Simulation summary

r2SCAN+rVV10 gives Cu on Pb's site in galena (PbS) (Fm-3m) a distance from the Cu atom to its nearest neighbour, S (charge -1) of 2.27 Å and a displacement of the Cu atom from the lattice site (charge -1) of 1.34 Å.